{"compound": "CdMgSSe", "space_group": "P3m1", "system": "(11-20) facet, 6.3 Å thick film", "method": "HSE06@PBE", "theoretical minimum direct band gap [eV]": 3.361}
{"compound": "AsNbPTa", "space_group": "Imm2", "method": "PET-OMAD-S (machine-learned potential)", "remark": "without LO-TO splitting", "highest optical phonon frequency at Γ [cm^-1]": 371}
{"compound": "Ni2Cu3 intermetallic", "space_group": "C2/m", "system": "(001) facet, 8.0 Å thick film", "method": "PBEsol", "theoretical E_gap [eV]": 0.00}
{"compound": "GeO4Sn", "space_group": "Cmmm", "system": "neutral interstitial fluorine, simulation box of 24 atoms", "method": "r2SCAN", "theoretical largest E_g near the Fermi energy [eV]": 1.869, "theoretical ε(lowest unoccupied) − ε(highest occupied) [eV]": 1.869}
{"compound": "InAlO3 (indium aluminum oxide)", "space_group": "P1", "system": "silicon dopant on an aluminum site (6-fold site), substitution level 1/6", "method": "PBE", "ΔE_sub [eV]": 1.93}
{"compound": "Ge2MoSi2W", "space_group": "Amm2", "system": "(010) facet, 4.6 Å thick film", "method": "PET-OMAD-S (machine-learned potential)", "E_surf [J/m²]": 1.89}
{"compound": "BrClLi2", "space_group": "P3m1", "system": "(11-20) facet, 8.0 Å thick film", "method": "PBE", "electron affinity [eV]": 1.86}
{"compound": "MnCoPtNi intermetallic", "space_group": "Pmm2", "system": "(110) facet, 8.5 Å thick film", "method": "PBEsol", "E_surf [J/m²]": 2.07}
{"compound": "AsGa6P5", "space_group": "R3", "system": "lead dopant on a gallium site (site 3 of 4), substitution level 1/12", "method": "r2SCAN", "remark": "doubtful", "net μ_spin per cell [μ_B]": 0.250, "largest on-site spin moment [μ_B]": 0.026}
{"compound": "Ca3GeN", "space_group": "Pm-3m", "method": "LAK", "density of states within about 0.4 eV of the Fermi energy [states/eV per atom]": 0.637}
{"compound": "Sr3CaSi8 (strontium calcium silicide)", "space_group": "R32", "system": "neutral vacant silicon site (site 1 of 2), 24-atom supercell, elemental reference states", "method": "SCAN", "remark": "doubtful: it includes the strain energy of another functional's geometry", "formation enthalpy [eV]": 1.22}
{"compound": "HfTiS2Se2", "space_group": "P2/m", "system": "sheet, 1 layer", "method": "PBE+D3(BJ)", "work function [eV]": 5.46}